Compound	Symmetry	Case	Functional	Remark	Result
N1 Ti2	P4₂/mnm, tetragonal	O interstitial migration	r²SCAN+rVV10 on rescaled r²SCAN geometries	not checked against measurements	classical migration barrier in the [001] direction (no zero-point correction) 0.53 eV; E_m along [001] (incl. r2SCAN ZPE) 0.51 eV
N1 Ta1	P6̄m2, hexagonal	F interstitial migration	r²SCAN	not checked against measurements; a lower path may have been missed	classical migration barrier in the [001] direction (no zero-point correction) 3.83 eV; E_m along [001] (with ZPE) 3.79 eV
Ru	P6₃/mmc, hexagonal	H interstitial migration	RPBE on rescaled r²SCAN geometries	the same calculation in r2SCAN missed its lab check on activation energies	classical migration barrier in the [001] direction (no zero-point correction) 0.49 eV; E_m along [001] (incl. r2SCAN ZPE) 0.53 eV